Simulation summary

Formula & Space group & Case & Method & Remark & Result \\
\hline
B2 PdIn & - & [110] axis strained uniaxially by -1.6% & DFT (PBEsol) & - & density of states within about 0.2 eV of the Fermi level 0.343 states/eV per atom; mean Fermi velocity 10.13 10⁵ m/s; energy relative to the unstrained cell 1.091 meV/atom; uniaxial stress, positive in tension -1.615 GPa \\
Mo3SSe4Te & Cm, no. 8 & ε_biax = -3.6% in the (100) plane, all other strains zero & GFN1-xTB (tight binding) & doubtful: it relaxed to a cell whose proportions differ from the given one's by over 8% & calculated smallest direct gap 1.133 eV \\